With PET-OMAD, anharmonic (SCPH), static frequency at 300 K, on a structure that the potential relaxed and DFT didn't, we obtain for hexagonal CaRh6Si3B (P-6m2) (temperature: 300) a static frequency of the lowest optical mode at Γ at 300 K by SCPH in a learned potential of 111 cm⁻¹.
Calculations on LiYSe2 (R-3m) (temperature: 300) with PET-OMAD, anharmonic (SCPH), static frequency at 300 K (on a structure that the potential relaxed and DFT didn't) yield a static frequency of the lowest optical mode at Γ at 300 K by SCPH in a learned potential of 123 cm⁻¹.
Calculations on orthorhombic WNiB2 (Pnma) (temperature: 300) with PET-OMAD, anharmonic (SCPH), static frequency at 300 K, on a structure that the potential relaxed and DFT didn't yield a static frequency of the lowest optical mode at Γ at 300 K by SCPH in a learned potential of 93 cm⁻¹.
With PET-OMAD, anharmonic (SCPH), static frequency at 300 K, on a structure that the potential relaxed and DFT didn't, we obtain for orthorhombic RbCdScTe3 (Cmcm) (temperature: 300) a static frequency of the lowest optical mode at Γ at 300 K by SCPH in a learned potential of 34 cm⁻¹.
With PET-OMAD, anharmonic (SCPH), static frequency at 300 K, on a structure that the potential relaxed and DFT didn't, we obtain for trigonal Y2O2Se (P-3m1) (temperature: 300) a static frequency of the lowest optical mode at Γ at 300 K by SCPH in a learned potential of 134 cm⁻¹.